DFT results

With r2SCAN molecular dynamics, we obtain for the recoil ejection of NH4 from the surface of aminated monoclinic HfO2(001), with 3.8 bridging NH2 and 3.8 bridging OH per nm², then modified (added HCl: 5.7 per nm²) (kick along the outward normal to the group NH4 as a whole, which has no covalent bonds to the surface and whose N lies 0.54 Å below the highest atom, 1.06 nm² cell at 0 K) (remark: not checked against measurements; may be off, as the trajectory didn't conserve energy well) an estimated final outward KE of escaped NH3(ClH) following a recoil of 1.122 eV of 0.03 eV.